DFT results

r2SCAN+rVV10 gives the reaction N-H* + HfCl4 → N-HfCl3* + HCl at a full inhibitor layer of butanethiol (bound by BuSH + NH2* → C4H9S* + NH3; 3.8 per nm²), less one molecule per cell, on aminated m-HfO₂(001) (3.8 μ-NH₂ and 3.8 μ-OH per nm²) (simulation cell cross-section 1.06 nm²) (remark: an unconfirmed saddle; the slab has a lower form) a reacting H-Cl distance at the transition state of 1.31 Å, a reacting Hf-N distance at the transition state of 2.11 Å, a reacting N-H distance at the transition state of 2.02 Å and a reacting Hf-Cl distance at the transition state of 3.79 Å.
r2SCAN+rVV10 predicts that the reaction O-H* + MoCl5 → O-MoCl4* + HCl at a full inhibitor layer of (dimethylamino)trimethylsilane (bound by SiMe3(NMe2) + H* → SiC3H9* + C2H7N; 2.5 per nm²), less one molecule per cell, on (101) surface of α-cristobalite SiO₂ with 4.9 single Si-OH groups per nm² (simulation cell cross-section 1.63 nm²) (remark: an unconfirmed saddle) has a reacting H-Cl distance at the transition state of 1.86 Å, a reacting Mo-O distance at the transition state of 1.98 Å, a reacting O-H distance at the transition state (shortest of 3) of 1.01 Å, a reacting O-H distance at the transition state (longest of 3) of 1.72 Å and a reacting Mo-Cl distance at the transition state of 2.52 Å.
r2SCAN+rVV10 predicts that the reaction O-H* + MoCl5 → O-MoCl4* + HCl at a full inhibitor layer of bis(dimethylamino)dimethylsilane (bound by SiMe2(NMe2)2 + H* → SiC4H12N* + C2H7N; 2.0 per nm²), less one molecule per cell, on amorphous MoO3 with 4.1 OH per nm² (a model of molybdenum's native oxide) (1.46 nm² cell) (remark: one patch of a glass that a learned potential made; the reference layer relaxed to a lower form) has a reacting H-Cl distance at the transition state of 1.32 Å, a reacting Mo-O distance at the transition state of 1.76 Å, a reacting O-H distance at the transition state of 1.64 Å and a reacting Mo-Cl distance at the transition state of 3.45 Å.
r2SCAN+rVV10 gives the reaction [C4H11O3Si]H* + MoCl5 → [C4H11O3Si]MoCl4* + HCl at a full inhibitor layer of butyltrihydroxysilane (bound by Si(nBu)(OH)3 → SiC4H11O3* + ½ H2; 5.2 per nm²) on Mo (110), bare (simulation cell cross-section 1.54 nm²) (remark: an unconfirmed saddle; the reference layer relaxed to a lower form) a reacting H-Cl distance at the transition state of 1.31 Å, a reacting Mo-O distance at the transition state of 1.94 Å, a reacting O-H distance at the transition state of 1.96 Å and a reacting Mo-Cl distance at the transition state of 4.03 Å.
r2SCAN+rVV10 gives the reaction [C8H17O3P]H* + MoCl5 → [C8H17O3P]MoCl4* + HCl at a full inhibitor layer of octylphosphonic acid (bound by OctPO3H2 → PC8H18O3* + ½ H2; 5.0 per nm²) on TiN(100) (clean surface) (simulation cell cross-section 1.78 nm²) a reacting H-Cl distance at the transition state of 1.59 Å, a reacting Mo-O distance at the transition state of 2.50 Å, a reacting O-H distance at the transition state of 1.14 Å and a reacting Mo-Cl distance at the transition state of 3.14 Å.
r2SCAN+rVV10 gives the reaction O-H* + MoCl5 → O-MoCl4* + HCl at a full inhibitor layer of acetic acid (bound by AcOH + OH* → C2H3O2* + H2O; 3.4 per nm²) on amorphous WO₃ slab with a surface OH density of 4.1 per nm², modeling the native oxide on tungsten (simulation cell cross-section 1.46 nm²) (remark: an unconfirmed saddle; may be too low, as electrons probably enter the slab's coarsely sampled conduction band; one patch of a glass that a learned potential made) a reacting H-Cl distance at the transition state of 1.49 Å, a reacting Mo-O distance at the transition state of 1.85 Å, a reacting O-H distance at the transition state of 1.31 Å and a reacting Mo-Cl distance at the transition state of 2.71 Å.
r2SCAN+rVV10 gives the reaction O-H* + MoO2Cl2 → O-MoO2Cl* + HCl at a full inhibitor layer of (dimethylamino)dimethyl(octyl)silane (bound by SiMe2(nOct)(NMe2) + H* → SiC10H23* + C2H7N; 2.7 per nm²), less one molecule per cell, on OH-terminated amorphous Al₂O₃ (7.2 OH nm⁻²) (simulation cell cross-section 1.11 nm²) (remark: one patch of a glass that a learned potential made; the slab has a lower form) a reacting H-Cl distance at the transition state of 1.86 Å, a reacting Mo-O distance at the transition state of 2.14 Å, a reacting O-H distance at the transition state of 1.02 Å and a reacting Mo-Cl distance at the transition state of 3.12 Å.
r2SCAN+rVV10 gives the reaction O-H* + MoCl5 → O-MoCl4* + HCl at a full inhibitor layer of trimethoxy(propyl)silane (bound by Si(nPr)(OMe)3 + H* → SiC5H13O2* + CH4O; 2.3 per nm²), less one molecule per cell, on monoclinic ZrO₂(1̄11), hydroxylated (4.5 bridging OH per nm²) (simulation cell cross-section 1.33 nm²) (remark: other bonds change too) a reacting H-Cl distance at the transition state of 1.71 Å, a reacting Mo-O distance at the transition state of 1.72 Å, a reacting O-H distance at the transition state of 1.09 Å and a reacting Mo-Cl distance at the transition state of 3.37 Å.
r2SCAN+rVV10 predicts that the reaction O-H* + MoO2Cl2 → O-MoO2Cl* + HCl at a full inhibitor layer of butylphosphonic acid (bound by BuPO3H2 → PC4H10O3* + H*; 2.8 per nm²) on wurtzite-type CoO(0001) surface with a bridging OH coverage of 5.7 nm⁻² (model of the native oxide of Co) (simulation cell cross-section 1.40 nm²) (remark: an unconfirmed saddle; its electronic state is in doubt) has a reacting H-Cl distance at the transition state of 1.77 Å, a reacting Mo-O distance at the transition state of 2.14 Å, a reacting O-H distance at the transition state of 1.04 Å and a reacting Mo-Cl distance at the transition state of 3.46 Å.
r2SCAN+rVV10 gives the reaction O-H* + HfCl4 → O-HfCl3* + HCl at a full inhibitor layer of 3-hexyne (bound by hexyne + H* → C6H11*; 2.8 per nm²) on Cu₂O(100) surface bearing 5.6 bridging OH groups per nm², representing the native oxide of copper (simulation cell cross-section 1.43 nm²) (remark: an unconfirmed saddle) a reacting H-Cl distance at the transition state of 1.43 Å, a reacting Hf-O distance at the transition state of 2.06 Å, a reacting O-H distance at the transition state of 1.47 Å and a reacting Hf-Cl distance at the transition state of 2.65 Å.